Calculated properties

Q: What does r²SCAN give for Cs2RbAsBr6 (Fm-3m) (+1.5% biaxial strain in the (001) plane, other dimensions held)?
A: The directional harmonic mean hole mass ⟨1/mh*⟩⁻¹ is 1.270 m_e, the strain energy is 1.988 meV/atom and the average in-plane stress (tensile positive) is 0.566 GPa.

Task: estimate the PBEsol result for rhombohedral Zr2Ta3 intermetallic (R-3m, #166).
Answer: density 12.60 g/cc, average nearest-neighbor distance 2.866 angstrom, a-axis length 4.755 angstrom, lattice parameter c 14.65 angstrom and average distance from the Ta site to its 14 nearest neighbors 3.107 angstrom

Q: What does HSE03 give for a free-standing 2D crystal of MgZnBr4 (magnesium zinc bromide) (on the lattice of MgCdBr4)?
A: The IP is 7.98 eV.

Task: estimate the LDA result for cubic carbon (Fd-3m, #227) (+2% biaxial strain in the (001) plane).
Answer: strain energy 15.38 meV/atom and average in-plane stress (tensile positive) 21.61 GPa

Q: What does PBEsol give for Cd2HgCl6 (Immm)?
A: The effective mass of electrons is 0.29 m_e.

Task: estimate the AM05 result for HfZrN2 (P-3m1).
Answer: mean density of states in a window of roughly ±0.2 eV centred on EF 0.365 states/eV per atom and ⟨vF⟩ 4.136 10⁵ m/s

Task: estimate the PET-OMat-S (machine-learned potential) result for PbSi4Ge5 (Cm).
Answer: lowest ω_opt(Γ) (< 0 if imaginary) 38.86 cm-1

Task: estimate the PBEsol result for MnFePd3Ni3 (Amm2).
Answer: V/N 12.5 Å^3/atom

Task: estimate the RPBE result for Ta3WC4 (C2/c) (remark: doubtful: it includes the strain energy of another functional's geometry).
Answer: energy relative to the C2/m ordering with 46% unlike pairs 2.016 meV/atom

Q: What does PBE give for monoclinic InGaAl2P4 (indium gallium aluminum phosphide) (Cm, #8)?
A: The enthalpy of formation is -0.46 eV per atom.

Task: estimate the PBEsol result for hexagonal Y2InGaO6 (yttrium indium gallium oxide) (P-6m2, #187) (+2% uniaxial strain along [1-100], other dimensions held).
Answer: average nearest-neighbor distance 2.068 angstrom, minimum distance from Y to its nearest neighbors 2.287 angstrom and maximum distance from Y to its first-shell neighbors 2.328 angstrom

Q: What does HSE06 give for monoclinic ThZr2O6 (thorium zirconium oxide) (C2/m, #12)?
A: The theoretical E_gap is 6.14 eV.